Calculated properties

adsorbed Cu monomer on compressively strained Mo(110) (1.5%, biaxial) | r²SCAN+rVV10 | closest Mo separation at the diffusion saddle point (lowest-barrier hop) 2.48 Å | Δz from the clean surface's topmost atom, at the saddle point of the hop with the lowest activation energy 2.04 Å | q_Bader(TS), lowest-barrier hop -0.21 e | magnitude of the adatom's Hirshfeld magnetic moment (spin only) at the easiest hop's transition state 0.00 Bohr magnetons